{"compound": "filled skutterudite PrRu4As12", "method": "r²SCAN", "L*": 74, "a* coordinate in CIELAB color space": 0.00, "b*": -1, "CIELAB chroma": 1}
{"compound": "rhombohedral TaSe", "space_group": "R-3m", "method": "r2SCAN+rVV10", "mean imaginary part of the interband dielectric function from 800 to 2500 nm": 6.8}
{"compound": "hexagonal BaLaSi4N7", "space_group": "P63mc", "method": "r²SCAN", "ΔE_hull [meV atom⁻¹]": 88, "cohesive energy [eV atom⁻¹]": 5.84, "ρ_calc [g/cm3]": 4.84}
{"compound": "orthorhombic CsIrTeO6", "space_group": "Imma", "method": "r²SCAN", "maximum integrated spin magnetization within an atomic sphere [Bohr magnetons]": 0.67, "energy of the lowest competing magnetic order relative to the lowest altermagnetic order [meV per magnetic atom]": -7.4}
{"compound": "Ti3VGa2C2", "space_group": "P3m1", "method": "r²SCAN", "elastic modulus c11 [GPa]": 307, "elastic modulus c12 [GPa]": 68.4, "elastic modulus c13 [GPa]": 93.9, "elastic modulus c33 [GPa]": 292, "elastic modulus c44 [GPa]": 124, "elastic modulus c14 [GPa]": -2.3}
{"compound": "La8SiBi3Te4", "space_group": "R-3m", "method": "r2SCAN+rVV10", "plasma energy ħω_p [eV]": 3.39, "rms Fermi velocity ⟨v_F²⟩^(1/2) [×10⁵ m/s]": 6.11, "product of resistivity and mean free path [×10⁻¹⁶ Ω m²]": 26.6, "minimum unscreened plasma frequency [eV]": 3.38, "largest principal value of ωp [eV]": 3.41, "ρλ along the most favorable axis [×10⁻¹⁶ Ω m²]": 26.6}
{"compound": "tetragonal Ag2Ga2Bi", "space_group": "I4/mmm", "method": "r²SCAN", "⟨q_Bader⟩(Ag) [e]": -0.29, "⟨q_Bader⟩(Ga) [e]": 0.20, "⟨q_Bader⟩(Bi) [e]": 0.17}
{"compound": "rhombohedral Ba2Zn3", "space_group": "R-3m", "method": "r²SCAN", "Ba 5d contribution to N(EF) in states per eV per Ba atom": 1.23, "Zn 3d contribution to N(EF) in states per eV per Zn atom": 0.005}
{"compound": "orthorhombic BaSrCdAs2", "space_group": "Cmc21", "method": "r2SCAN+rVV10", "energy separation between the two highest valence bands [eV]": 0.04}
{"compound": "monoclinic Fe2Ni2Cu", "space_group": "C2/m", "method": "r²SCAN", "⟨q_Bader⟩(Fe) [e]": 0.34, "⟨q_Bader⟩(Ni) [e]": -0.26, "⟨q_Bader⟩(Cu) [e]": -0.16}
{"compound": "Zr2RhIr3Si4", "space_group": "P-4m2", "method": "r²SCAN", "spectral reflectance R(λ) at 450 nm [%]": 49, "spectral reflectance R(λ) at 550 nm [%]": 49, "spectral reflectance R(λ) at 633 nm [%]": 46, "spectral reflectance R(λ) at 650 nm [%]": 47}
{"compound": "monoclinic C7H3AgN2O2S", "space_group": "P21/c", "method": "r2SCAN+rVV10", "per-atom electron population of the occupied N(2p) states": 3.2, "mean energy of the filled nitrogen 2p states measured from the valence band edge [eV]": -5.23, "per-atom electron population of the occupied H(1s) states": 0.7, "mean energy of the filled hydrogen 1s states measured from the valence band edge [eV]": -6.15, "per-atom electron population of the occupied S(3p) states": 3.5, "mean energy of the filled sulfur 3p states measured from the valence band edge [eV]": -4.23}
{"compound": "monoclinic BiWSbO6", "space_group": "C2", "method": "r²SCAN", "me* along b [m0]": 0.73, "me* along c [m0]": 1.8}
{"compound": "Rb2IClF6", "space_group": "P1", "method": "r2SCAN + SOC", "VB spin splitting [meV]": 11, "spin splitting of the conduction band [meV]": 200}
{"compound": "SrCu6Si2", "space_group": "P4/mmm", "method": "r²SCAN", "bare intraband plasma frequency ħω_p [eV]": 5.42, "lowest principal unscreened plasma frequency [eV]": 4.77, "lowest bulk plasmon energy [eV]": 14.25, "plasmonic quality factor −ε1/ε2 at 633 nm": 0.56, "percentage of solar radiation absorbed by an opaque slab [%]": 35, "T_lum (film thickness 10 nm) [%]": 32}
{"compound": "Ca2PbSnCl8", "space_group": "P2/m", "method": "HSE", "calculated E_gap [eV]": 4.01}
{"compound": "orthorhombic Ba3SiS5", "space_group": "Pnma", "method": "r2SCAN+rVV10", "bulk modulus [GPa]": 46}
{"compound": "rhombohedral Y2NiRu3", "space_group": "R-3m", "method": "r²SCAN", "plasma energy ħω_p [eV]": 3.45, "rms Fermi velocity ⟨v_F²⟩^(1/2) [×10⁵ m/s]": 4.08, "product of resistivity and mean free path [×10⁻¹⁶ Ω m²]": 18.8, "minimum unscreened plasma frequency [eV]": 1.54, "largest principal value of ωp [eV]": 4.08, "ρλ along the most favorable axis [×10⁻¹⁶ Ω m²]": 13.6}
{"compound": "orthorhombic CdBi2", "space_group": "Pnnm", "method": "r2SCAN+rVV10", "(ρλ)_max (worst transport axis) [×10⁻¹⁶ Ω m²]": 22.2}
{"compound": "orthorhombic BaCuAmS3", "space_group": "Cmcm", "method": "r²SCAN", "Cu local moment [Bohr magnetons]": -0.07, "Am local moment [Bohr magnetons]": 5.88}
{"compound": "monoclinic Sc5Cu2", "space_group": "C2/c", "method": "r²SCAN", "volume-specific absorption cross-section σ_abs/V of a small sphere in H₂O (400–700 nm) [μm²/μm³]": 20, "volume-specific absorption cross-section σ_abs/V of a small sphere in H₂O (700–1350 nm) [μm²/μm³]": 5.1}
{"compound": "cubic Eu3Ni4Ga4", "space_group": "I-43m", "method": "r²SCAN", "spectral reflectance R(λ) at 450 nm [%]": 44, "spectral reflectance R(λ) at 550 nm [%]": 51, "spectral reflectance R(λ) at 633 nm [%]": 47, "spectral reflectance R(λ) at 650 nm [%]": 46}
{"compound": "monoclinic TiGeO4", "space_group": "P21/c", "method": "r2SCAN shifted to the HSE06 gap", "direct optical absorption onset E_onset at 1 μm⁻¹ [eV]": 3.90, "calculated onset energy in excess of the band gap Eg [eV]": 0.67, "direct optical absorption onset E_onset at 10 μm⁻¹ [eV]": 4.55, "direct-transition absorption coefficient α(589 nm) [per μm]": 0.00, "limiting efficiency of a 0.5-micrometre-thick solar cell based on the direct absorption spectrum [%]": 0.3}
{"compound": "SrPdIn5", "space_group": "P4/mmm", "method": "r²SCAN", "optical dielectric constant (real part, 633 nm)": -20, "imaginary part of the relative permittivity at 633 nm": 20}
{"compound": "tetragonal Fr4FeSbCl12", "space_group": "P4/mmm", "method": "r2SCAN+U+rVV10", "magnitude of the Fe spin magnetic moment with spin-orbit coupling [Bohr magnetons]": 4.08}
{"compound": "SrAlGe", "space_group": "P-6m2", "method": "r²SCAN", "average Bader volume per Sr atom [Å^3]": 20.6, "average Bader volume per Al atom [Å^3]": 16.7, "average Bader volume per Ge atom [Å^3]": 39.1}
{"compound": "tetragonal LaRhIrSnP", "space_group": "P4/nmm", "system": "Mössbauer hyperfine parameters of 193Ir", "method": "r²SCAN", "Ir Mössbauer shift δ (w.r.t. Ir metal) [mm/s]": -0.78}
{"compound": "monoclinic KHIBr", "space_group": "Pm", "method": "HSE", "calculated E_gap [eV]": 4.83}
{"compound": "orthorhombic Gd3BiO4I4", "space_group": "Amm2", "method": "r2SCAN+rVV10 shifted to the HSE06 gap", "a-axis refractive index at 589 nm": 2.40, "refractive index n along [010] at λ = 589 nm": 2.40, "RI at 589 nm (along c)": 2.25}
{"compound": "orthorhombic lithium bismuthate", "space_group": "Pccn", "method": "r²SCAN", "energy separation between the two highest valence bands [eV]": 0.00}
{"compound": "hexagonal ErHSe", "space_group": "P-6m2", "method": "r²SCAN", "average Bader volume per Er atom [Å^3]": 14.2, "average Bader volume per H atom [Å^3]": 7.2, "average Bader volume per Se atom [Å^3]": 26.5}
{"compound": "monoclinic La4SbAs2Se", "space_group": "P2/m", "method": "r2SCAN+rVV10", "plasma energy ħω_p [eV]": 3.23, "rms Fermi velocity ⟨v_F²⟩^(1/2) [×10⁵ m/s]": 6.64, "product of resistivity and mean free path [×10⁻¹⁶ Ω m²]": 31.5, "minimum unscreened plasma frequency [eV]": 3.19, "largest principal value of ωp [eV]": 3.25, "ρλ along the most favorable axis [×10⁻¹⁶ Ω m²]": 31.2}